DFT results

| Formula | Case | Method | Remark | Gibbs energy of the product complex relative to the separated reactants (25 °C) [kJ/mol] |
|---|---|---|---|---|
| Si-Si cleavage step of a-Si etching by aqueous OH⁻ (modeled at SiH<sub>2</sub>-SiH<sub>2</sub> in the ring cluster SiH<sub>2</sub>(SiH<sub>2</sub>)<sub>4</sub>) | microsolvated by 3 extra waters, 1 mol/L etchant, associative route | LC-ωPBE-D3(BJ)/SMD//B3LYP-D4 | this method missed its lab check | -71.5 |
| H<sub>2</sub>O<sub>2</sub>-mediated Ge–O bond scission in the GeO<sub>2</sub> model cluster Ge(OGeH<sub>3</sub>)(OH)<sub>2</sub>-OGeH<sub>3</sub> in water without cleavage of the etchant's O–O bond | microsolvated by 3 extra waters, 1 mol/L etchant, associative route | PBE0-D3(BJ)/SMD//B3LYP-D4 | this method missed its lab check | 28.9 |
| the aqueous cleavage of the Si-N bond of Si(NH2)(OH)2-N(SiH3)2 (a cluster model of silicon nitride) by HF with HCl | 3 further explicit waters, etchant at 1 mol/L, its parts already together, associative path | r2SCAN-D4/SMD//B3LYP-D4 | this method missed its lab check | -84.2 |
| F⁻-induced W–O bond scission in the WO<sub>3</sub> model cluster WO<sub>2</sub>(OH)-OWO<sub>2</sub>OH in water | with 4 extra explicit water molecules and 1 M etchant, route where the new group first attaches to the metal | r2SCAN-D4/SMD//B3LYP-D4 | this method missed its lab check; includes the metal's uptake of water; the metal may hold too few waters; forms with a further bridge, which can be much lower, were left out | -73.0 |
| reaction of Si(OH)<sub>3</sub>-OH with NH<sub>3</sub> in water that breaks the Si-O bond | microsolvated by 3 extra waters, 1 mol/L etchant, associative route | ωB97M-V/SMD//B3LYP-D4 | this method missed its lab check | 81.4 |
| Si-O hydrolysis aided by H<sub>2</sub>PO<sub>4</sub>⁻ (aqueous, SiO<sub>2</sub> modeled as the cluster SiF<sub>3</sub>-OSiH<sub>3</sub>) | microsolvated by 3 extra waters, 1 mol/L etchant, associative route | r2SCAN-D4/SMD//B3LYP-D4 | this method missed its lab check | -7.6 |
| In-As bond oxidation in an aqueous medium with H<sub>2</sub>O<sub>2</sub> as the oxidizing agent (InAs represented by an In(OH)<sub>2</sub>(H<sub>2</sub>O)-AsH<sub>2</sub> cluster) | no extra waters treated explicitly, 1 molar etchant, oxidation in multiple steps | ωB97M-V/SMD//B3LYP-D4 | this method missed its lab check; includes the metal's uptake of water; the metal may hold too few waters | -258.6 |
| the aqueous cleavage of the Si-Si bond of SiHF2-SiH3 (a cluster model of silicon) by HF | 3 further explicit waters, etchant at 1 mol/L, associative path | ωB97M-V/C-PCM//B3LYP-D4 | this method missed its lab check | -103.9 |
| aqueous Si-N bond scission in Si(NHSiH<sub>3</sub>)<sub>2</sub>(NH<sub>2</sub>)-NHSiH<sub>3</sub> (a cluster representing silicon nitride) by H<sub>3</sub>PO<sub>4</sub> in the presence of H<sub>3</sub>O⁺ | 1 M pre-complexed etchant, +3 explicit H2O, associative route | ωB97M-V/C-PCM//B3LYP-D4 | this method missed its lab check | -70.8 |